r2SCAN+rVV10 with HSE06 band edges predicts that cubic Au(110)/tetragonal AgInS2(110) (remark: this method failed a lab check: a barrier's change between two metals on one substrate) has a barrier height ΦBn of 0.576 eV and a barrier height ΦBp of 0.878 eV. r2SCAN+rVV10 gives hexagonal LiO(0001)/trigonal SiO2(10-10) a minimum interfacial distance of 1.60 Å.